First-principles data

Q: What does HISS give for an O vacancy with added 2 H near the interface of amorphous SiO2 on amorphous InGaZnO4 (model 2) (5.7 Å into the amorphous SiO2 from interface 2) (remark: one site in one model; the passivant doesn't stay bonded at the defect; includes a wider rearrangement of the stack; an unsure charge correction; the same calculation in HSE06 missed its lab check)?
A: The (+4/0) charge transition level above the VBM of amorphous InGaZnO4 is 2.68 eV.

Task: estimate the r²SCAN result for an O vacancy with 2 of its neighboring O swapped for 2 N, near the a-Al2O3/a-InGaZnO4 interface (0.2 angstroms inside the InGaZnO4 (amorphous) from interface 1) (remark: one site in one model; one charge is only metastable; includes a wider rearrangement of the stack; an unsure charge correction; the same calculation in HSE06 missed its lab check).
Answer: (+4/0) charge transition level above the VBM of amorphous InGaZnO4 1.69 eV